{"formula": "NaMgSb", "sg": "P4/nmm", "xc": "r2SCAN+rVV10", "B/G ratio": 1.65, "longitudinal wave velocity [km s⁻¹]": 3.98, "sound velocity vT (shear mode) [km s⁻¹]": 2.30, "average sound speed v_avg [km s⁻¹]": 2.56, "T_Debye [K]": 253, "minimum lattice thermal conductivity [W/m-K]": 0.53}
{"formula": "Ca₅Sn₂N₆", "sg": "C2/m", "xc": "r²SCAN", "B/G ratio": 2.01, "longitudinal wave velocity [km s⁻¹]": 5.78, "sound velocity vT (shear mode) [km s⁻¹]": 3.16, "average sound speed v_avg [km s⁻¹]": 3.53, "T_Debye [K]": 412, "minimum lattice thermal conductivity [W/m-K]": 1.0}
{"formula": "Ni₂Zn₂Al", "sg": "Imma", "xc": "r²SCAN", "remark": "metallic, and in good metals electrons carry most of the heat", "B/G ratio": 1.67, "longitudinal wave velocity [km s⁻¹]": 5.33, "sound velocity vT (shear mode) [km s⁻¹]": 3.07, "average sound speed v_avg [km s⁻¹]": 3.41, "T_Debye [K]": 429, "minimum lattice thermal conductivity [W/m-K]": 1.1}
{"formula": "Sc4Ni2PtCu", "sg": "R-3m", "xc": "r²SCAN", "remark": "metallic, and in good metals electrons carry most of the heat", "B/G ratio": 2.39, "longitudinal wave velocity [km s⁻¹]": 5.13, "sound velocity vT (shear mode) [km s⁻¹]": 2.66, "average sound speed v_avg [km s⁻¹]": 2.98, "T_Debye [K]": 349, "minimum lattice thermal conductivity [W/m-K]": 0.90}